| formula | case | method | remark | C_Q(¹⁷O) [MHz] |
|---|---|---|---|---|
| amorphous-phase InGaZnO₄ | O atom (bonded to 1 In and 2 Ga; 2.68 Å from the defect) at an O vacancy (charge +2; the missing O was bonded to 1 In, 1 Ga and 1 Zn; nearest metals Ga at 2.3 Å, In at 2.5 Å, Zn at 2.7 Å, Ga at 2.7 Å and Ga at 3.2 Å) | LAK on r2SCAN geometries | such values missed their lab check; a learned potential made the glass | 5.90 |